DFT results

| Formula | Symmetry | Case | Theory | Result | expt. |
|---|---|---|---|---|---|
| LaY3S4 | I4/mmm | - | r2SCAN | total magnetic moment per atom 0.0 μB per atom | - |
| hexagonal rubidium nickel trifluoride | P63/mmc, #194 | transition: Curie | r²SCAN+U fit to orders, Monte Carlo | Curie temperature TC by total-energy mapping 106 K | Curie temperature = 133 K |
| orthorhombic B4CrSiV3 | Pmmn, #59 | - | PBE | cell volume per atom 9 A^3/atom | - |
| monoclinic Cl2FLa | C2/c, #15 | - | HSE06 | calculated band gap Eg 6.5 eV | - |
| rhombohedral RbPbCl3 (rubidium lead trichloride) | R3c, #161 | - | r²SCAN+rVV10 | fraction of lead s states at the valence band edge 28 % | - |
| SnAs2Te4 | R3m | - | r²SCAN+rVV10 | total magnetic moment per atom 0.0 μB per atom | - |
| monoclinic Br4Cl2Pt3Te | Pm, #6 | - | rev-vdW-DF2 | cell volume per atom 28 A^3/atom | - |
| hexagonal B6V2Y | P6/mmm, #191 | - | PBE | ΔEf -0.7 eV per atom | - |